| crystal | symmetry | theory | formation energy from the elements [eV/atom] |
|---|---|---|---|
| La2Au4Ge3Bi | P-4m2, no. 115 | r²SCAN | -0.6 |
| AgSnSbSe3 | P2_1/m, no. 11 | r²SCAN+rVV10 | -0.2 |
| TiCo4Au | F-43m, no. 216 | r²SCAN | -0.1 |
| AgNiPuO6 | P-31c | r²SCAN+U | -1.3 |